Q: What does TM give for Al3B2N4P in Imm2 (remark: doubtful: it includes the strain energy of another functional's geometry)?
A: The excess enthalpy over a mechanical mixture of Imm2 B5N4P and Imm2 Al5N4P is 135.9 meV/atom.